DFT results

We ran DFT (r2SCAN) on W-doped Ir Σ5 (210)[001] symmetric tilt grain boundary (fcc) (substituting for Ir 1.8 Å from the boundary plane, one solute atom per 0.83 nm²) (remark: this method missed its lab check) and found that its energy change on moving the solute from a substitutional site in bulk Ir to the segregation site is 0.16 eV.